Calculated properties

[r2SCAN+rVV10] Nb3Te4Se2 (No. 12): theoretical electronic band gap = 0.00 eV
[DFT-r2SCAN] Lu2ZrO5 (No. 63): cell volume per atom = 14.9 Å^3/atom